Computed values

When Ga$_{5}$RhZr (P4/mmm) is calculated with r²SCAN, the unscreened plasma frequency is 5.68 eV, the rms Fermi velocity ⟨v_F²⟩^(1/2) is 8.35 ×10⁵ m/s, the resistivity–mean free path product (ρλ) is 13.2 ×10⁻¹⁶ Ω m², the minimum plasma energy ħω_p is 4.01 eV, the largest principal value of ω$_{p}$ is 6.35 eV and the resistivity–mean free path product along the best axis is 10.7 ×10⁻¹⁶ Ω m².